| Crystal | Space group | Case | experiment | Method | Result |
|---|---|---|---|---|---|
| TlZnF3 | Pm-3m | - | - | r²SCAN | density 7.75 g cm⁻³; formation energy with respect to competing phases -8 meV per atom; cohesive energy 3.59 eV atom⁻¹ |
| Ba3MgO | Pm-3m | - | - | r²SCAN | density 4.28 g cm⁻³; cohesive energy 3.26 eV atom⁻¹; DOS at the Fermi level 0.44 per eV per atom |
| MgIn₂SnO₆ | R3 | - | - | r²SCAN | density 6.52 g cm⁻³; formation energy with respect to competing phases 19 meV per atom; cohesive energy 4.73 eV atom⁻¹ |
| Ti₆CrCo₅ | Cmmm | - | - | r²SCAN | density 6.60 g cm⁻³; formation energy with respect to competing phases 20 meV per atom; cohesive energy 4.92 eV atom⁻¹; DOS at the Fermi level 0.48 per eV per atom |
| Ta₂C | Pbcn | - | Ta2C (P-3m1): density 15.1 g/cm³ (298 K); Ta2C (hexagonal): cohesive energy 8.58 eV per atom (atomization energy from thermochemical data at 298 K) | r²SCAN | density 15.03 g cm⁻³; formation energy with respect to competing phases 51 meV per atom; cohesive energy 8.44 eV atom⁻¹; DOS at the Fermi level 0.28 per eV per atom |
| hexagonal Y₂O₂S | P3̄m1 | - | density 4.89 g/cm³ (hexagonal) | r²SCAN | density 4.89 g cm⁻³; formation energy with respect to competing phases -105 meV per atom; cohesive energy 6.89 eV atom⁻¹ |
| LaRh₅Si₂ | Immm | - | - | r²SCAN | density 9.17 g cm⁻³; formation energy with respect to competing phases 17 meV per atom; cohesive energy 5.90 eV atom⁻¹; DOS at the Fermi level 0.49 per eV per atom |
| ordered Sn₀.₅Ge₀.₂₅Si₀.₂₅ | I4̄2d | - | - | r²SCAN+rVV10 | density 5.08 g cm⁻³; formation energy with respect to competing phases 88 meV per atom; cohesive energy 3.86 eV atom⁻¹ |
| W₃Al₄Ge₂ | C2 | - | - | r²SCAN | density 9.90 g cm⁻³; formation energy with respect to competing phases 39 meV per atom; cohesive energy 5.20 eV atom⁻¹; DOS at the Fermi level 0.28 per eV per atom |
| YB₅O₉ | P2₁/c | - | - | r²SCAN | density 3.44 g cm⁻³; formation energy with respect to competing phases -4 meV per atom; cohesive energy 6.87 eV atom⁻¹ |
| MoAl₅ | P6₃22 | spin polarisation off | MoAl5 (phase not stated): density 3.981 g/cm³ (X-ray) | r²SCAN | density 4.22 g cm⁻³; cohesive energy 4.20 eV atom⁻¹; DOS at the Fermi level 0.159 per eV per atom |
| SrWO₄ | P2₁/c | - | SrWO4 (tetragonal, I41/a): density 6.372 g/cm³ (X-ray) | r²SCAN | density 6.23 g cm⁻³; formation energy with respect to competing phases 41 meV per atom; cohesive energy 6.37 eV atom⁻¹ |
| Cd₂ZnSe₃ | Imm2 | - | - | r²SCAN+rVV10 | density 5.56 g cm⁻³; formation energy with respect to competing phases 8 meV per atom; cohesive energy 2.83 eV atom⁻¹ |
| Pb₂CrO₅ | C2/m | - | density 7.073 g/cm³ (phoenicochroite, from unit cell, X-ray) | r²SCAN | density 6.98 g cm⁻³; formation energy with respect to competing phases -30 meV per atom; cohesive energy 4.59 eV atom⁻¹ |
| B2 YRh | Pm3̄m | - | - | LDA | density 8.47 g cm⁻³; formation energy with respect to competing phases -66 meV per atom; DOS at the Fermi level 0.47 per eV per atom |
| Zr4PSe5 | C2/m | - | - | r²SCAN+rVV10 | density 5.69 g cm⁻³; formation energy with respect to competing phases 104 meV per atom; cohesive energy 5.60 eV atom⁻¹; DOS at the Fermi level 0.37 per eV per atom |
| BiInSe₃ | Cmc2₁ | - | - | rev-vdW-DF2 | density 6.62 g cm⁻³; formation energy with respect to competing phases 22 meV per atom |
| SrPdIn₄ | Cmcm | - | - | r²SCAN | density 7.33 g cm⁻³; formation energy with respect to competing phases 2 meV per atom; cohesive energy 3.14 eV atom⁻¹; DOS at the Fermi level 0.35 per eV per atom |
| Ta₁₈Al₆C₁₂O | P6̄2m | spin polarisation off | - | r²SCAN | density 12.35 g cm⁻³; cohesive energy 7.65 eV atom⁻¹; DOS at the Fermi level 0.259 per eV per atom |
| Ta2Cu | I4/mmm | - | - | r²SCAN | density 14.70 g cm⁻³; cohesive energy 6.43 eV atom⁻¹; DOS at the Fermi level 0.692 per eV per atom |
| U₂Au₃Ga | C2/c | - | - | r²SCAN | density 15.15 g cm⁻³; formation energy with respect to competing phases -29 meV per atom; cohesive energy 4.51 eV atom⁻¹; DOS at the Fermi level 0.61 per eV per atom |
| kesterite Cu₂CdSnSe₄ | I4̄ | - | Cu2CdSnSe4 (tetragonal, I-42m): density 5.77 g/cm³ | r²SCAN+rVV10 | density 5.79 g cm⁻³; formation energy with respect to competing phases 13 meV per atom; cohesive energy 3.41 eV atom⁻¹; DOS at the Fermi level 0.00 per eV per atom |
| Sr₃WN₄ | Pmn2₁ | - | - | r²SCAN | density 5.38 g cm⁻³; formation energy with respect to competing phases 49 meV per atom; cohesive energy 5.19 eV atom⁻¹ |
| Cd2Zn2Te3Se | C2 | - | - | r²SCAN | density 5.64 g cm⁻³; formation energy with respect to competing phases 25 meV per atom; cohesive energy 2.42 eV atom⁻¹ |